Compound; Symmetry; Functional; Result
WMoS2Se2; P-6m2; PBE+D3(BJ); volume 18.5 Å³/atom
FeSbI; Pmn2_1; PBEsol; "shear modulus (Hill average) 61.76 GPa; Young's modulus (Hill average) 149.1 GPa; Poisson's ratio (Hill average) 0.207; longitudinal speed of sound in a polycrystal 4.586 km/s; transverse speed of sound in a polycrystal 2.787 km/s"